Crystal  Space group  Method  Cell volume per atom [Å³/atom]
Y2CoPtO6  P2_1/c  r²SCAN+U  11.6